DFT results

Calculations on substitutional Y_Hf defect at the (010) 180° domain wall of Pca2_1 HfO2 (tetragonal pattern conserved, polar layers in registry, ε_biax = -2% perpendicular to the polar axis, q = -1, defect at (0, 0, 0) in fractional coordinates of the non-polar parent cell, 52 Å² of wall per defect, O remains in its cation tetrahedron during motion) with HSE06 on r2SCAN+rVV10 geometries (remark: not checked against measurements; uncorrected for its images' field, which can attract the wall) yield an overall activation energy for the domain wall to cross the defect, easier direction of 0.397 eV and an Ea for domain-wall motion past the defect (overall, hard direction) of 0.600 eV.

Calculations on substitutional Y_Hf defect at the (010) 180° domain wall of Pca2_1 Hf0.5Zr0.5O2 (tetragonal pattern kept, polar layers in register, cations ordered in planes alternating along c, -2% biaxial strain across the polar axis, charge -1, defect at (0, 0, 0) of the non-polar parent cell, one defect per 53 Å² of wall, wall moving with O staying in its cation tetrahedron) with LDA on r2SCAN+rVV10 geometries (remark: not checked against measurements; the wall slides freely from some places; uncorrected for its images' field, which can attract the wall) yield an overall activation energy for the domain wall to cross the defect, easier direction of 0.565 eV and an Ea for domain-wall motion past the defect (overall, hard direction) of 0.572 eV.

Calculations on the V_O–Al_Hf defect associate at the (011) wall between head-to-tail 90° domains in polar Pca2₁ HfO2 (a twin that exchanges b and c, by the operation (a,c,b), charge +1, defect at (0.5, 0, 0.5) and (0.25, -0.25, 0.75) of the non-polar parent's cell, 3-fold O site, one defect per 74 Å² of wall, wall moving with oxygen staying in its cation tetrahedron) with PBEsol on r2SCAN+rVV10 geometries (remark: not checked against measurements; the periodic cell distorts the wall's potential step; the wall slides freely from some places; only estimated from the clean wall's barrier; uncorrected for its images' field, which can attract the wall) yield an overall activation energy for the domain wall to cross the defect, easier direction of 0.514 eV and an Ea for domain-wall motion past the defect (overall, hard direction) of 1.408 eV.